Calculated properties

Formula, System, Method, Remark, log10 of the rate coefficient for desorption of the gaseous product in s⁻¹ at 250 °C
amorphous SiO2 with 4.1 OH per nm², "reaction O-H* + Ir(acac)3 → O-Ir(acac)2* + Hacac (Ir(acac)3 = tris(acetylacetonato)iridium) at a full inhibitor layer of (dimethylamino)trimethylsilane (bound by SiMe3(NMe2) + H* → SiC3H9* + C2H7N; 2.8 per nm²), less one molecule per cell,, 1.45 nm² cell, gas at 10 Pa", transition-state theory on optB88-vdW//r2SCAN+rVV10, not checked against measurements; one patch of a glass that a learned potential made; the slab has a lower form; with estimated vibrations, 10.2